Computed values

At the r2SCAN+rVV10 level, a gain peak (mostly the O-H stretch of hydrogen-bonded OH bonded to two Al; the lower in wavenumber of 2 such) in the infrared difference spectrum (after less before, reacting groups only, field normal to the surface, 20 cm-1 line width) of the step O-SiMe3* + AlMe3 → O-AlMe2* + SiMe4 (earlier: SiMe3(NMe2) binds at O-H and loses NMe2 as HNMe2) on hydroxylated α-Al2O3(0001), with 15.3 bridging OH per nm² (1.4 nm² cell) (remark: such values missed their lab check in r2SCAN+rVV10; the product may have lower forms) shows a harmonic wavenumber of 3610 cm-1.

At the HSE06 level, a Re substitutional on Al in ordered Sc0.125Al0.875N (Cm, monoclinic) (ordered-alloy cell, site 2a, N coordination number 4, mean interatomic distance to these N atoms 1.91 Å) (remark: spin-orbit coupling matters here, and is left out; less sure for a partly filled d or f shell; a charge may not be stable; the host's gap may be too narrow) shows a transition level above valence band (-2/-3) of 5.19 eV and a transition level below conduction band (-2/-3) of 0.16 eV.

At the r2SCAN+rVV10 level, an antiparallel bilayer of CaI2 sliding from AbC AcB to AbC BaC stacking (sites lettered from the bottom, anions in capitals) (remark: not checked against measurements) shows a 2D elastic constant C11 of one layer of 20.8 N/m and a 2D elastic constant C12 of one layer of 4.2 N/m.

At the HSE06 level, a pair made of a Mg substitutional on Si and a Ge substitutional on Si in alpha-quartz silica (most stable geometry for each charge state) (remark: the supercell may bias an open shell's anisotropy; not checked against measurements) shows a transition level above the valence band top at a hydrostatic volume change of -1.5% (-1/-2) of 3.009 eV, a transition level above the valence band top at a hydrostatic volume change of +1.5% (-1/-2) of 2.999 eV, a transition level above the valence band top at -2% biaxial strain in the (001) plane (-1/-2) of 3.005 eV, a transition level above the valence band top at +2% biaxial strain in the (001) plane (-1/-2) of 2.990 eV, a transition level above the valence band top at -1% strain under uniaxial stress along [100] in the most favourable orientation (-1/-2) of 3.012 eV and a transition level above the valence band top at +1% strain under uniaxial stress along [100] in the most favourable orientation (-1/-2) of 2.991 eV.

At the rev-vdW-DF2 level, solid Mg2(C9H21Si2)4 (C9H21Si2 has SMILES C[Si](C)(C)C=C[CH-][Si](C)(C)C) (crystal of discrete molecules, P21, 2 f.u. per primitive cell) shows a mean Mg-C bond length of 2.354 Å, a mean bridged Mg-Mg distance of 3.091 Å, a shortest intermolecular C-H contact of 2.74 Å, a shortest intermolecular H-H contact of 2.19 Å and a shortest intermolecular C-C contact of 3.67 Å.

According to DD-RSH-CAM, N on Sb's site in Al2SbAs (P-4m2) (an ordered alloy) has an only stable charge of 0.00 e.

According to DD-PBE0 on HSE06 geometries, a pair made of a Cd substitutional on Ga and a Cd substitutional on Ga in gallium nitride (charge +1, spin 3/2, about C1 symmetry, nucleus: Ga with 4 N at 1.94 to 1.95 Å, 3.85 Å from the atom with the most spin, mean of 2 alike) (remark: the isotropic part lacks core polarization) has an isotropic ⁶⁹Ga hyperfine coupling a of -27.8 MHz and an axial ⁶⁹Ga hyperfine coupling b (A∥ = a + 2b) of 0.95 MHz.

According to RPBE//rev-vdW-DF2, the reaction Ti(CH3)2Cp2* → Ti(CH3)2(Cp)* + (Cp)* on Si/Ti-terminated C54-TiSi2(131) (axes a < b < c) (remark: this method puts whole depositions too far uphill) has a reaction energy (each species adsorbed separately) of -1.52 eV.

At the PBEsol level, Cl substituting for Si at the coincidence interface of Si-terminated NiSi2(111) with Ta-terminated WC-type TaN(0001) (one solute atom per 0.88 nm², matched at 7:12 surface cells, rotated by 10.9°, TaN strained by -1% and -1%) (remark: the same calculation in r2SCAN missed its lab check; an idealized interface, with no sites tried inside the TaN; the conductor would break within itself first) shows a Rice-Wang change in the work of separation per solute atom (negative if embrittling) (solute on the NiSi2 fracture surface) of -1.72 eV.

According to r2SCAN ΔSCF, a pair made of In at a substitutional site and Bi at a substitutional site in germanium (at the measured lattice, charge 0, atom: Ge with 3 Ge at 2.42 to 2.43 Å and 1 In at 2.53 Å, 2.5 Å from the defect) (remark: such values missed their lab check; one k-point can split like atoms by about 0.3 eV) has a core-level Ge 2p binding-energy shift (relative to the perfect crystal) of -0.37 eV, an initial-state part of the Ge 2p shift (relative to the perfect crystal) of -0.33 eV and a final-state (screening) part of the Ge 2p shift (relative to the perfect crystal) of -0.04 eV.

At the ωB97X-D3(BJ) level, gaseous MnCp(CO)2(CNMe)⁺ (doublet, cation of: dicarbonyl(cyclopentadienyl)(methyl isocyanide)manganese) shows a Hirshfeld spin population on each carbonyl ligand of 0.00 and a Hirshfeld spin population on the methyl isocyanide ligand of 0.06.

According to r2SCAN, an O atom (bonded to 2 Ga and 1 Zn at 1.86 to 2.09 Å) in amorphous Ga-Zn oxide (Ga:Zn = 5:1) (defect-free, quenched sample 6) (remark: such values missed their lab check; a learned potential made the glass) has a quadrupole coupling C_Q of ¹⁷O of 5.55 MHz and a field-gradient asymmetry η of 0.44.

According to r2SCAN on r2SCAN+rVV10 geometries, an F atom (in C4F4; bonded to C, and to Hf of the surface) of reacted hexafluorobutadiene (split into C4F4 (on Hf and O) and 2 × F (on Hf)) on clean m-HfO2(001) (0.95 nm⁻² coverage) (remark: the surface is metastable, as it has a lower form; other products may be lower) has a Bader charge of F (ground state) of -0.62 e, a Bader charge of F (with the core hole, counting its charge) of 0.03 e and an adsorbate's gain of Bader electrons with the core hole (which overstates the charge transfer) of 0.25.

At the RPBE on rescaled r2SCAN geometries level, a free-standing 1.96 nm thick (0001) film of Ta2N (P-3m1) (12 atomic layers, both faces Ta-terminated and cut 1.26 Å above the next N layer, 300 K, current along [1-100]) (remark: not checked against measurements) shows a ballistic conductance per width (Fermi level shifted by -0.2 eV) of 14.9 G₀/nm, a ballistic conductance per width (Fermi level shifted by -0.1 eV) of 14.6 G₀/nm, a ballistic conductance per width (Fermi level shifted by +0.1 eV) of 14.7 G₀/nm and a ballistic conductance per width (Fermi level shifted by +0.2 eV) of 14.8 G₀/nm.

At the HSE06 level, a pair made of a Ti substitutional on Hf and a Sc substitutional on Hf in ordered Hf0.5Zr0.5O2 (Pc, monoclinic) (polar orthorhombic phase, Hf and Zr in alternate (001) planes, charge 0, spin 1/2, about C1 symmetry, nucleus: O with 1 Sc at 2.16 Å, 1 Ti at 2.16 Å, 1 Zr at 2.28 Å and 2 O at 2.40 to 2.48 Å, with the most spin) (remark: a lower, rearranged state exists) shows an isotropic ¹⁷O hyperfine coupling a of -50.2 MHz, an axial ¹⁷O hyperfine coupling b (A∥ = a + 2b) of -119 MHz, a quadrupole coupling eQVzz/h of ¹⁷O of -13.1 MHz, a field-gradient asymmetry η of 0.10, a net spin on the atom (in its Voronoi cell) of 0.794 electrons and a net s spin on the atom (in its PAW sphere) of 0.012 electrons.

At the RPBE//r2SCAN+rVV10 level, the reaction Sr(NH2)* + F* → Sr vacancy + SrF(NH2)(g) at a top Sr atom (originally bonded to 7 F) on (111) SrF2 (surface area of 1.29 nm² per cell) (remark: not checked against measurements) shows a desorption energy of the etch product of 4.65 eV.

According to optB88-vdW//rev-vdW-DF2, the reaction Ni(EtCp)2* → Ni(cyclo[C(CHCH3)CHCHCHCH])(EtCp)* + H* on Ni/Si-terminated NiSi(111) precovered with 3.9 I per nm² (in-plane cell area 1.54 nm²) (remark: the same calculation in rev-vdW-DF2 missed its lab check on clean surfaces' barriers; the layer rearranges into a higher form than its reference, and a lower one may exist; any barrier to entering the layer is left out) has an energy of the transition state relative to the gas-phase reactant of -0.98 eV.

According to harmonic transition-state theory on r2SCAN+rVV10//rev-vdW-DF2, the dissociation of adsorbed SiH3N(CH3)2 into adsorbed N(CH3)2 and SiH3 on the Co/Si-terminated CoSi(100) surface bearing 1.9 cyclopentadienyl (Cp) per nm² (in-plane cell area 1.56 nm²) (remark: the same calculation in rev-vdW-DF2 missed its lab check on clean surfaces' barriers; the slab's lower magnetic state isn't used; may be too fast, as any rise to the separated fragments isn't counted) has a log10 of the reaction probability per collision from the gas (300 °C, if the layer doesn't block it) of 0.0.

At the PBEsol level, the band of the rock of SiH2 bonded to Cl and Si (mixed with the motion of the slab's own bonds; one mode per cell) at the reacting site after the step SiH3Cl(g) → SiH2Cl* + H* (at the two atoms of one dimer (bare Si and bare Si)) on bare Si(001)-2×1 (in-plane cell area of 2.4 nm²) (remark: not checked against measurements; the product may have lower forms) shows an infrared intensity (per cell, field normal to the surface) of 1.6 km/mol.

According to r2SCAN ΔSCF on HSE06 geometries, an N atom (bonded to 1 Al at 1.82 Å and 2 Ga at 1.85 to 1.87 Å; 3.6 Å from the defect's centre; 0.9 Å into the Al0.25Ga0.75N from the interface at the N face (000-1) of Al0.25Ga0.75N) at an N vacancy (charge +1; 2.3 Å into the amorphous Si3N4 from the interface at the N face (000-1) of Al0.25Ga0.75N) in a stack of polar-oriented Al0.25Ga0.75N with Si3N4 overlayers (remark: atoms' shifts narrowly missed their lab check; one small model of the interface; includes a wider rearrangement of the stack; a bond of the stack has broken; a lower structure may be missing) has a core-level N 1s binding-energy shift (relative to the mean line inside the Al0.25Ga0.75N without the defect) of -1.31 eV.

At the r2SCAN level, a Ga atom (bonded to 4 O at 1.82 to 1.87 Å) in amorphous Ga-Zn oxide (Ga:Zn = 2:1) (defect-free, quenched sample 8) (remark: such values missed their lab check; a learned potential made the glass) shows a quadrupole coupling C_Q of ⁷¹Ga of -14.5 MHz and a field-gradient asymmetry η of 0.66.

According to r2SCAN on HSE06 geometries, a pair made of a P substitutional on Si and a P substitutional on Si in hafnium silicate (I41/amd, tetragonal) (charge -1, spin 1/2, about C1 symmetry, nucleus: O with 1 P at 1.72 Å and 2 Hf at 2.11 to 2.12 Å, 1.72 Å from the atom with the most spin, the higher in isotropic coupling's size of 2 such) (remark: this charge is never the stable one; in a test radical the isotropic part was over 25% off the all-electron value) has an isotropic ¹⁷O hyperfine coupling a of -107 MHz and an axial ¹⁷O hyperfine coupling b (A∥ = a + 2b) of -16.9 MHz.

At the HSE06 level, an oxygen vacancy with H added, close to the interface between Al2O3 and Ga-terminated GaAs(001) (0.1 Å into the amorphous Al2O3 from interface 1, the upper cation-terminated (001) face of GaAs against Al2O3) (remark: one site in one model; includes a wider rearrangement of the stack; a lower structure may be missing; its depth differs with its charge; not checked against measurements) shows a binding energy (positive if bound) relative to interstitial H 5.5 Å into the amorphous Al2O3 (Fermi level at the VBM of GaAs) of 0.20 eV and a binding energy (positive if bound) relative to interstitial H 5.5 Å into the amorphous Al2O3 (Fermi level at mid-gap of GaAs) of 0.20 eV.

According to r2SCAN+rVV10, a shorted parallel-plate capacitor made of (0001)-oriented WZ Al0.67Sc0.33N and (111)-oriented, titanium-terminated TiN electrodes (8 cation monolayers, minority cation in zigzag chains, rock-salt TiN adapted to the film's in-plane lattice, sharp single-domain model, top contact with its interfacial metal plane replaced by Ru, polarization pointing from the top interface toward the bottom) (remark: not checked against measurements) has a mean out-of-plane polar cation-anion offset in the bulk of 0.50 Å.

According to PBEsol on r2SCAN+rVV10 geometries, a shorted capacitor of polar (Pca21) HfO2 (001) between Mo(110) electrodes (8 cation planes thick, bcc Mo strained to fit the film, abrupt single-domain model, polarization counted from cubic fluorite, with 1 O added for each outermost cation at its top interface, polarized away from the top interface) (remark: the same calculation in HSE06 missed its lab check) has an electron barrier (interface that the polarization points away from) of 1.97 eV, an electron barrier (interface that the polarization points toward) of 2.03 eV, a hole barrier (interface that the polarization points away from) of 2.40 eV and a hole barrier (interface that the polarization points toward) of 2.35 eV.

According to r2SCAN, a pair made of an O substitutional on N and a B substitutional on Al in aluminum nitride (charge 0, Cs symmetry, local vibrational mode: the only one, mostly of atoms other than the defect's B and O, in a phonon gap) has a share of the mode's kinetic energy (on an N 1.60 Å from the defect's B, the highest in share of 3 such) of 0.22, a share of the mode's kinetic energy (on an N 1.60 Å from the defect's B, the 2nd highest in share of 3 such) of 0.20, a share of the mode's kinetic energy (on an N 1.60 Å from the defect's B, the 3rd highest in share of 3 such) of 0.13 and a share of the mode's kinetic energy (on the defect's B) of 0.05.

At the HSE06 on r2SCAN geometries level, an In atom (bonded to 4 O; to 5 O without the defect; 3.16 Å from the defect) at interstitial H (charge -1; as H on metal; nearest metals In at 1.9 Å, In at 2.7 Å, In at 2.9 Å, In at 3.1 Å and In at 3.2 Å) in amorphous In2O3 (remark: such values missed their lab check, which had only other elements; a learned potential made the glass; usually not the lowest form at this charge) shows a quadrupole coupling C_Q of ¹¹⁵In of -348 MHz.

At the r2SCAN+rVV10 level, an orthorhombic (Pca2_1) ZrO2(111) ferroelectric capacitor with Co(0001) electrodes at zero bias (t = 6 cation layers, hcp Co strained to film, monodomain, abrupt interfaces, P = 0 for cubic fluorite) (remark: not checked against measurements; an electrode reconstructed) shows an out-of-plane electric field in the film (negative if it opposes the polarization) of 0.4 MV/cm.

At the spin-polarized r2SCAN+rVV10 on geometries relaxed without spin level, the RuO2/o-Hf0.5Zr0.5O2/RuO2 stack in short circuit ((001)-oriented Pca2_1 film, O-terminated (100) electrodes) (8 cation planes thick, ordered alloy, rutile RuO2 strained to fit the film, abrupt single-domain model, polarization counted from cubic fluorite, with 1/2 O added for each outermost cation at its top interface, polarized away from the top interface) (remark: the same calculation in HSE06 missed its lab check; sensitive to spin; the film became distorted at an interface) shows an electron barrier (interface that the polarization points away from) of 4.08 eV, an electron barrier (interface that the polarization points toward) of 2.10 eV, a hole barrier (interface that the polarization points away from) of 0.54 eV and a hole barrier (interface that the polarization points toward) of 2.52 eV.

At the DD-PBE0 on HSE06 geometries level, Zr on C's site in C (Fd-3m) (charge -1, spin 1/2, about D2d symmetry, nucleus: Zr with 12 C at 1.93 to 2.60 Å, part of the defect and with the most spin) (remark: hardly checked against measurements for such a metal; much of the isotropic part may be the PAW potential's error; the isotropic part is numerically unsure by about 3 MHz; the orbital term is left out, and may be large; the isotropic part lacks core polarization) shows an isotropic ⁹¹Zr hyperfine coupling a of 64.4 MHz.

According to r2SCAN, one boron atom introduced into the amorphous Ti60Ni40 structure (mean over sampled cells, zero-point vibrations neglected) (remark: not checked against measurements; a site's energy may be too low, if the glass itself settled; a most stable site has a host atom moved to another place, and a lower one may have been missed; a learned potential made the glass) has a solution energy at the most stable site (per atom, from α-rhombohedral B) of -1.37 eV.

According to r2SCAN, the Ir interstitial in 4H-silicon carbide (P63mc, hexagonal) (4H polytype, charge state -1) has a Bader charge of Si (one atom 2.6 Å from the defect's centre) of 2.71 e, a Bader charge of C (mean over 2 atoms 3.4 Å from the defect's centre) of -2.76 e, a Bader charge of C (mean over 2 atoms 3.5 Å from the defect's centre) of -2.75 e, a Bader charge of C (one atom 3.6 Å from the defect's centre) of -2.74 e, a Bader charge of Si (mean over 2 atoms 3.7 Å from the defect's centre) of 2.77 e and a Bader charge of C (mean over 2 atoms 3.9 Å from the defect's centre) of -2.75 e.